| crystal | symmetry | system | theory | remark | result |
|---|---|---|---|---|---|
| Hf₃RhCu₂ | #123 | - | SevenNet-l3i5 (machine-learned potential) | without LO-TO splitting | highest optical phonon frequency at Γ 156 cm⁻¹ |
| Nb₃WO₈ | #221 | +0.8% uniaxial strain parallel to [111] | r2SCAN-L | - | cell volume per atom 10.2 Å^3/atom |
| Y₃Pt₂CuAl₃ | #189 | - | PBEsol | - | average DOS within approximately ±0.2 eV of the Fermi level 0.614 states/eV per atom; Hill shear modulus 45.83 GPa; polycrystalline Young's modulus (Hill) 120.8 GPa; C11 157.1 GPa; C12 75.19 GPa; C13 94.92 GPa |
| Ca₂IrRhN₂ | #47 | - | PBEsol | - | incompressibility 110 GPa |
| aluminium phosphide (AlP) | #136 | - | r2SCAN | - | cell volume per atom 21.4 Å^3/atom |
| IrCu₂Al₄ | #65 | - | r2SCAN+SOC | - | cell volume per atom 14.3 Å^3/atom |
| SnSiO4 | Pnc2 | - | optB86b-vdW | - | electron effective mass m* 0.27 m_e |
| BeZn3Se2Te2 | Pmm2 | at 4.5 GPa | PBEsol | - | cell volume per atom 22.1 Å^3/atom |
| MnPtNi₂ | #12 | - | SOGGA | - | total magnetic moment per atom 1.14 Bohr magnetons per atom |
| CaMgVI₆ | #149 | - | vdW-DF2 | - | total magnetic moment per atom 0.33 Bohr magnetons per atom |
| Hf₃TiIr₄ | #44 | - | PBEsol | - | cell volume per atom 16.4 Å^3/atom |
| KVOBr₃Cl | #1 | - | r2SCAN+rVV10 | doubtful | electron effective mass m* 3.24 m_e |